DFT results

When the reaction O-GaMe2* + H2O → O-GaMe(OH)* + CH4 (co-reactant's ligand exchange; following O-H* + GaMe3 → O-GaMe2* + CH4; the grafted Ga is bonded to one O and one OH of the surface) on α-cristobalite SiO₂(101) terminated by 4.9 non-geminal single silanol groups per nm² (lateral cell area of 1.63 nm²) is calculated with RPBE//r2SCAN+rVV10 (remark: r2SCAN+rVV10 missed its lab check on barriers), the activation barrier (from the adsorbed state) is 1.30 eV, the transition-state energy (relative to the separated reactants) is 0.67 eV and the reverse barrier (from the adsorbed products) is 1.29 eV.
We ran r2SCAN+rVV10 on an unsupported (111) nanosheet comprising 3 cationic layers of orthorhombic Pbcn-Hf₀.₅Zr₀.₅O₂ (indexing cell: 4.9 × 5.7 × 5.2 Å, cation order: alternating Hf/Zr planes, adsorbates: none) (remark: not checked against measurements) and found that its energy of the crystal that it was cut from relative to the bulk monoclinic (P21/c) phase is 131.9 meV per cation.
When the etch step *AlF + *NH + HF(g) + H2O(g) → *AlF-F + *NH-H + H2O(g) (HF splitting its H-F bond over AlF and NH, with H2O as the proton's relay) on AlN(101̄0) with each surface Al terminated by one F and each surface N by one H (0.93 nm² slab model) is calculated with HSE06-D3(BJ)//r2SCAN+rVV10 (remark: not checked against measurements), the co-adsorption energy of both molecules before reaction (negative if bound) is -1.12 eV, the reaction energy (from the separated reactants to the separated products) is 1.01 eV, the reaction energy (from the separated reactants to the adsorbed products, before desorption) is 0.53 eV and the desorption energy of the gaseous product is 0.48 eV.
We ran harmonic transition-state theory on optB88-vdW//rev-vdW-DF2 on the reaction Mo((CH3)3CN)2(N(CH3)2)2* → Mo(CH3C(CH2)(CH3)N)((CH3)3CN)(N(CH3)2)2* + H* on Mo(110) precovered with 4.6 H per nm² (lateral cell area: 1.75 nm²) (remark: the same calculation in rev-vdW-DF2 missed its lab check on clean surfaces' barriers; may be too fast, as any rise to the separated fragments isn't counted) and found that its log10 of the forward rate constant in s⁻¹ (200 °C) is 4.8, its log10 of the forward rate constant in s⁻¹ (300 °C) is 6.1, its log10 of the forward rate constant in s⁻¹ (400 °C) is 7.1 and its log10 of the reaction probability per collision from the gas (300 °C, if the layer doesn't block it) is 0.0.
When a surface O atom (bonded to Al, and to Ti of the adsorbate; accepting an H bond from O; 0.2 Å above the adsorbate-free surface's top heavy atom) beside the adsorbed product of the step O-H* + O-TiCl3* → (O)2TiCl2* + HCl (earlier: TiCl4 binds at O-H and loses Cl as HCl) on hydroxylated α-Al₂O₃(0001) termination with 15.3 μ-OH/nm² (adsorbed at a surface density of 0.73 × 10¹⁴ per cm²) is calculated with PBEsol ΔSCF on r2SCAN+rVV10 geometries (remark: its lab check passed, but had no case like this; the product may have lower forms), the core-level O 1s binding energy (from the vacuum level of the adsorbate-free surface, calibrated to one measured line) is 534.55 eV and the core-level O 1s binding-energy shift (relative to the substrate's own line) is 0.21 eV.
When a Si vacancy with added H near the interface of HfO2/SiO2 on Si0.75Ge0.25(001) strained to Si (interface 1 (upper (001) face of Si₀.₇₅Ge₀.₂₅ under SiO₂), 3.1 Å into Si₀.₇₅Ge₀.₂₅) is calculated with DFT-HSE06 (remark: one site in one model; the defect moves or rebonds away from this site; an unsure charge correction; not checked against measurements), the passivation reaction energy (negative if exothermic) exchanging atoms with H2 molecules (Fermi level at mid-gap of Si0.75Ge0.25) is -0.01 eV.
We ran HSE06 ΔSCF on r2SCAN geometries on an O atom (of a hydroxyl; neighbours In at 2.17 Å (which has 6 O), In at 2.27 Å (5 O); H at 0.966 Å; 0.97 Å from the defect) at an O vacancy holding two H (charge +2; as one H on metal and a hydroxyl; the missing O was bonded to 2 In and 1 Ga; nearest metals Ga at 1.8 Å, In at 2.2 Å, In at 2.4 Å, Ga at 3.4 Å and Zn at 3.5 Å) in a-In–Ga–Zn–O with cation ratio In:Ga:Zn = 3:1:2 (remark: a learned potential made the glass; without the cell's charged background, about 0.2 eV higher per unit of positive charge) and found that its core-level O 1s binding-energy shift (relative to its element's mean in the defect-free film) is 1.27 eV.
When the etch step (*Si)SiCl3 + Cl(g) → *Si• + SiCl4(g) (Cl• breaking the last Si-Si back bond; once the site has reacted with 2 Cl2) on mono-Cl-terminated Si(100)-(2×1) (one Cl bonded to each dimer atom) (A = 1.18 nm² per surface cell) is calculated with transition-state theory on HSE06-D3(BJ)//r2SCAN+rVV10 (remark: this method missed its lab check on barriers; includes the strain of a crowded layer; semilocal DFT tends to lower or remove radicals' barriers), the log10 of the rate constant of crossing the barrier in s⁻¹ (from the adsorbed state, 25 °C) is 2.0, the log10 of the rate constant of crossing the barrier in s⁻¹ (from the adsorbed state, 250 °C) is 6.5 and the log10 of the rate constant of crossing the barrier in s⁻¹ (from the adsorbed state, 600 °C) is 8.9.
When interstitial O₂ in a-InGaZnO with In:Ga:Zn = 2:1:1 (charge -2, as a peroxide ion, with O bonded to In at 2.11 Å, In at 2.18 Å, and O bonded to Zn at 2.05 Å, In at 2.14 Å) is calculated with DFT-r2SCAN (remark: a learned potential made the glass), the O-O bond length is 1.490 Å, the highest harmonic wavenumber of the defect's atoms, with the host held is 868 cm-1 and the mean Bader charge of that O is -0.72 e.
We ran DFT-r2SCAN on an O atom (bonded to 2 In and 2 Ga; 3.59 Å from the defect) at interstitial H (charge -1; as H on metal; nearest metals Ga at 1.7 Å, Zn at 1.9 Å, Ga at 2.4 Å, Ga at 2.6 Å and Ga at 3.2 Å) in a-InGaZnO₄ (cooling rate 3 K/ps) (remark: such values missed their lab check; a learned potential made the glass; usually not the lowest form at this charge) and found that its quadrupole coupling C_Q of ¹⁷O is -3.67 MHz and its field-gradient asymmetry η is 0.39.
We ran RPBE//rev-vdW-DF2 on the (101̄0) facet of VSi₂ (vanadium disilicide) (P6₂22, No. 180) (outer planes as cut: Si2/Si/V2/Si at depths of 0.0/0.6/1.3/2.0 Å) (remark: not checked against measurements) and found that its work function is 4.31 eV. Experimentally, VSi2 (P6222) has a work function of 3.2 eV (298 K).
When Co adatom on free-standing monolayer 2H-WS₂ is calculated with DFT-HSE06 (remark: such sites, shapes and spins missed their lab check), the net spin moment (charge +1) is 2 μB, the distance from the Co atom to its nearest neighbour, S (charge +1) is 2.28 Å, the height of the Co atom above the sheet's outer atomic plane (charge +1) is 1.29 Å, the Bader charge of the Co atom (charge +1) is 0.69 e, the distance from the Co atom to its nearest neighbour, S (charge 0) is 2.31 Å and the height of the Co atom above the sheet's outer atomic plane (charge 0) is 1.40 Å.
When an O atom (bonded to 2 Ga and 1 Zn; 3.31 Å from the defect) at interstitial H (charge -1; as a hydroxyl; nearest metals Ga at 2.3 Å, Zn at 2.5 Å, Ga at 2.8 Å, Zn at 2.8 Å and Ga at 2.9 Å) in amorphous In-Ga-Zn oxide (In:Ga:Zn = 1:3:2) is calculated with LAK on r2SCAN geometries (remark: such values missed their lab check; a learned potential made the glass; metals trap two of the electrons, and in HSE06 such forms are almost never as stable as charge +1), the quadrupole coupling C_Q of ¹⁷O is 5.52 MHz.
We ran rev-vdW-DF2 on Co(CO)(NO)* dissociation into Co(CO)* and NO* on the Co/Si-terminated CoSi(100) surface (remark: this method missed its lab check; an earlier saddle may be higher) and found that its activation barrier from the adsorbed reactant is 0.75 eV.
We ran ωB97M-V/SMD//B3LYP-D4 on the third transition state in the aqueous cleavage of the Si-N bond of Si(NH2)2-NH in the ring Si(NH2)2NH(SiH2NH) (a cluster model of silicon nitride) by F⁻ (3 further explicit waters, etchant at 1 mol/L, associative path; at this point: Si-N breaks and H transfer) and found that its Si-N Wiberg bond order (bond to the leaving group) is 0.31, its intrinsic atomic orbital charge on the central Si is 1.78 e and its intrinsic atomic orbital charge on the leaving N is -0.99 e.
When dissolved Mo in WC (P-6m2) (rich limits set by the pure elements or spontaneous vacancies, ignoring other compounds) is calculated with DFT-r2SCAN (remark: not checked against measurements), the equilibrium activation energy of diffusion as an interstitial, from its most stable site (W-rich) is 13.47 eV and the equilibrium activation energy of diffusion as an interstitial, from its most stable site (C-rich) is 13.93 eV.
When the aqueous Si(OH)₃-OSi(OH)₃ + HCl reaction (Si–O cleavage, SiO₂ cluster model) (associative route in 1 M pre-associated etchant with 3 extra explicit solvent waters) is calculated with ωB97M-V/C-PCM//B3LYP-D4 (remark: this method missed its lab check; the change with temperature is unreliable), the log10 of the Eyring rate per bond in s⁻¹ (80 °C, 1 mol/L of preassociated etchant) is 0.2.
We ran DFT-r2SCAN on an added Ir atom in a-Ru₃₇Ta₃₇N₂₆ (relaxed from the largest voids, site-averaged) (remark: a learned potential made the glass) and found that its Bader charge of Ir (at rest) is -1.11 e, its Bader volume of Ir (at rest) is 19.9 Å³, its magnetic moment of Ir (at rest) is 0.0 μB and its distance from Ir to its nearest atom (at rest) is 2.33 Å.
We ran rev-vdW-DF2//r2SCAN+rVV10 on the reaction MoCp2H2 → MoH(C5H5)2* + H* (MoCp2H2 = bis(cyclopentadienyl)dihydridomolybdenum) at a full inhibitor layer of (dimethylamino)trimethylsilane (bound by SiMe3(NMe2) → SiC5H14N* + ½ H2; 2.0 per nm²) on clean W(110) surface (slab cell with a surface area of 1.48 nm²) (remark: not checked against measurements; the inhibitors move aside, over an unknown barrier) and found that its reaction energy (from the separated reactants to the adsorbed products) is -0.57 eV.
When a pair made of an O interstitial defect and a C substitutional on N in β-silicon nitride (charge 0, spin 1/2, on the N site with 3 Si at a mean 1.74 Å, about Cs symmetry, nucleus: N with 3 Si at 1.72 to 1.75 Å, 2.61 Å from the atom with the most spin, mean of 2 alike) is calculated with DFT-HSE06, the principal ¹⁴N hyperfine value (smallest in size) is 0.04 MHz, the principal ¹⁴N hyperfine value (middle in size) is -1.10 MHz, the principal ¹⁴N hyperfine value (largest in size) is -1.40 MHz and the core-polarization part of the isotropic ¹⁴N hyperfine coupling is -0.30 MHz.
When an In atom (bonded to 6 O at 2.10 to 2.37 Å; 2.9 Å from the defect's centre; 0.6 Å into the amorphous Al2O3 from the interface) at an O vacancy with added N (charge +2; spin moment 1 μB; 2.5 Å into the amorphous Al2O3 from the interface) in a stack of amorphous Al2O3 on amorphous InGaZnO4 is calculated with HSE06 ΔSCF (remark: atoms' shifts narrowly missed their lab check; one small model of the interface; the mean of any spin-split line; includes a wider rearrangement of the stack; atoms move off their sites; the band offset between the layers probably has the wrong sign), the core-level In 3d binding-energy shift (relative to the mean line inside the amorphous InGaZnO4 without the defect) is 0.88 eV.
We ran RPBE//rev-vdW-DF2 on SiCl₂F₂(ads) → SiCl₂F(ads) + F(ads) on Si-terminated CoSi₂(111) (remark: not checked against measurements) and found that its reaction energy (each species adsorbed separately) is -0.15 eV.
We ran r2SCAN-D4//ωB97X-D3(BJ) on gaseous Sb(OMe) (name: methoxoantimony) (remark: the singlet is spin-contaminated, so the true gap is probably about twice this) and found that its electronic energy of the singlet relative to the triplet is 0.26 eV.
When the aqueous cleavage of the Si-O bond of Si(OSi(OH)3)2F-OSi(OH)3 (a cluster model of SiO2) by H3PO4 (plus 3 explicit H2O, etchant conc. 1 M, proceeding associatively) is calculated with ωB97M-V/C-PCM//B3LYP-D4 (remark: this method missed its lab check), the Gibbs energy of the reactant complex relative to the separated reactants (25 °C) is -1.0 kJ/mol, the Gibbs energy of the first transition state relative to the separated reactants (Si-O forms, 25 °C) is 47.5 kJ/mol, the Gibbs energy of the intermediate relative to the separated reactants (adduct, 25 °C) is 45.9 kJ/mol, the Gibbs energy of the second transition state relative to the separated reactants (Si-O breaks and H transfer, 25 °C) is 81.5 kJ/mol and the Gibbs energy of the product complex relative to the separated reactants (25 °C) is 26.9 kJ/mol.